## gas-phase H⁺ formation via e⁻ + OsH → Os + H⁺ + 2e⁻
r²SCAN-D4//ωB97X-D3(BJ) results
remark: not checked against measurements
thermochemical threshold at 0 K: 16.38 eV

## wurtzite AlN with B on 8.33% of the cation sites, (0001) film at -3% biaxial strain, one quasi-random Al44B4N48 cell, uniform polarization reversal through the layered hexagonal structure
DFT-LDA results
remark: the same calculation in r2SCAN+rVV10 missed its lab check; real films switch at far lower fields
intrinsic coercive field from max. dE/dP along the path, forward switching: 52.2 MV/cm
intrinsic switching field from the maximum slope of the energy path, backward: 53.1 MV/cm

## monoclinic ordered Hf₀.₅Zr₀.₅O₂ [No. 7], interstitial N atom (Nᵢ), polar orthorhombic phase, Hf and Zr in alternate (001) planes, charge +2, spin 1/2, about C1 symmetry, nucleus: Zr with 6 O at 2.06 to 2.25 Å and 1 N at 2.16 Å, 2.16 Å from the atom with the most spin
PBEsol on HSE06 geometries results
remark: the isotropic part is numerically unsure by about 3 MHz; the isotropic part lacks core polarization
isotropic ⁹¹Zr HFCC: 3.62 MHz

## Al-doped polar orthorhombic ZrO₂ (Pca2₁) with Al on 6.25% of cation sites and charge-compensating vacancies on 1.56% of O sites, (111) film at +1% biaxial strain, one quasi-random Zr30Al2O63 cell, single domain, axis 1 the long one and 3 along the polarization as counted from fluorite
DFT-LDA results
remark: not checked against measurements
elastic tensor component C11: 315 GPa
elastic tensor component C22: 377 GPa
elastic tensor component C33: 384 GPa
elastic tensor component C23: 132 GPa
elastic tensor component C13: 103 GPa
elastic tensor component C12: 129 GPa

## reaction Ni(CH3N(CH3)CH2CHN(CH3)CH3)* → Ni* + CH3N(CH3)CH2CHN(CH3)CH3* on Ni-terminated δ-Ni2Si(100) (axes b < a < c)
optB88-vdW//rev-vdW-DF2 results
remark: the same calculation in rev-vdW-DF2 missed its lab check
transition-state energy relative to the adsorbed reactant: 0.70 eV

## CH₃CHCH₂ adsorbed on Al₃Sc(111) exposing both Al and Sc atoms
r²SCAN+rVV10//rev-vdW-DF2 results
remark: the same calculation in rev-vdW-DF2 missed its lab check on binding energies
adsorption free energy in the harmonic approximation at 200 °C and 10 Pa: 0.31 eV
adsorption free energy in the harmonic approximation at 300 °C and 10 Pa: 0.58 eV
adsorption free energy in the harmonic approximation at 400 °C and 10 Pa: 0.85 eV

## hcp Pb [No. 194], averaged over orientations, single crystal with fully diffuse surfaces
RPBE + a Boltzmann size-effect model results
remark: the phonons aren't converged; the lattice has imaginary phonons at 295 K in one or more functionals
electrical resistivity as a 5 nm thin film at 295 K: 33.6 μΩ cm
electrical resistivity as a 10 nm thin film at 295 K: 28.7 μΩ cm
electrical resistivity as a 20 nm thin film at 295 K: 26.3 μΩ cm
electrical resistivity as a 50 nm thin film at 295 K: 25.0 μΩ cm

## gas-phase reaction N2O → N2 + O
a collision-limit estimate on ωB97M(2)//PBE0-D3(BJ) with Lindemann falloff results
remark: not checked against measurements; the products need a change of spin
upper-limit log10 k (k in s⁻¹) at 300 °C with 100 Pa of N₂ as bath gas: -5.5

## amorphous SiO₂ surface with an OH density of 4.1 nm⁻², reaction O-H* + RuCp2 → O-Ru(C5H5)* + CpH (RuCp2 = bis(cyclopentadienyl)ruthenium) at a full inhibitor layer of (dimethylamino)trimethylsilane (bound by SiMe3(NMe2) + H* → SiC3H9* + C2H7N; 2.8 per nm²), less one molecule per cell,, 1.45 nm² cell, gas at 10 Pa
transition-state theory on HSE06-D3(BJ)//r²SCAN+rVV10 results
remark: not checked against measurements; one patch of a glass that a learned potential made; the slab has a lower form; with estimated vibrations
Arrhenius Ea of the reaction from the adsorbed state at 250 °C: 2.50 eV
log10 of the rate constant from the adsorbed state in s⁻¹ at 250 °C: -12.5
log10 of the back-reaction rate constant in s⁻¹ at 250 °C: 3.6
Arrhenius activation energy for product desorption into the gas phase at 250 °C: 1.24 eV
250 °C desorption rate constant of the gaseous product, as log10(k/s⁻¹): 6.0
log10 of the reactive uptake coefficient at 250 °C: -22.4

## SiBr₂I* → SiBrI* + Br* on the Si-terminated NbSi₂(101̄2) surface
RPBE//rev-vdW-DF2 results
remark: not checked against measurements
surface reaction energy ΔE, each adsorbate in its own cell: -0.35 eV

## a-In–Ga–Zn–O with cation ratio In:Ga:Zn = 2:2:1, O atom (bonded to 2 In, 1 Ga and 1 Zn at 1.93 to 2.15 Å), defect-free, quenched sample 3
LAK on r²SCAN geometries results
remark: such values missed their lab check; a learned potential made the glass
¹⁷O quadrupolar coupling constant C_Q: 2.52 MHz

## cubic Cu [No. 225], Ga solute atom at an Cu lattice site, coherent TB on (111),
r²SCAN results
remark: not checked against measurements
E_seg at the site nearest the fault plane, negative for binding: -0.044 eV

## amorphous indium-zinc oxide (1:3 In:Zn), O atom (bonded to 2 In and 2 Zn; 2.47 Å from the defect) at an O vacancy holding two H (charge 0; as two H on metals; the missing O was bonded to 3 In and 1 Zn; nearest metals In at 2.1 Å, Zn at 2.1 Å, In at 2.2 Å, In at 2.6 Å and Zn at 2.9 Å)
r²SCAN results
remark: such values missed their lab check; a learned potential made the glass
¹⁷O quadrupolar coupling constant C_Q: 2.96 MHz
asymmetry parameter of the nuclear quadrupole interaction: 0.76

## first transition state in the aqueous oxidation of the Si-Ge bond of Si(OSiH3)2(GeH3)-GeH3 (a cluster model of SiGe under its native oxide) by H2O2, 3 further explicit waters, etchant at 1 mol/L, multistep oxidation; at this point: Si-O forms and H transfer
B3LYP-D4/C-PCM results
silicon–germanium separation along the bond to the leaving group: 2.405 angstrom
imaginary frequency (absolute value): 411 1/cm
interatomic distance r(Si-O) for the developing bond: 2.003 angstrom
angle between the forming bond and the leaving-group bond: 84 °

## Σ85 (13 1 0)[001] symmetric tilt grain boundary in bcc Mo
LAK + Landauer transport results
remark: the same calculation in r2SCAN missed its lab check
Sharvin-corrected specific resistance: 0.303 fΩ m²
mean probability of electron backscattering at the interface: 26.6 %
area-normalized Landauer conductance: 0.8783 ×10¹⁵ S/m²

## H₂ adsorbed on RhAl(110) exposing both Al and Rh atoms
detailed balance with unit sticking on r²SCAN+rVV10//rev-vdW-DF2 results
remark: the same calculation in rev-vdW-DF2 missed its lab check on binding energies
desorption rate constant at 200 °C, log10(k/s⁻¹): 7.3
desorption rate constant at 300 °C, log10(k/s⁻¹): 8.5
desorption rate constant at 400 °C, log10(k/s⁻¹): 9.4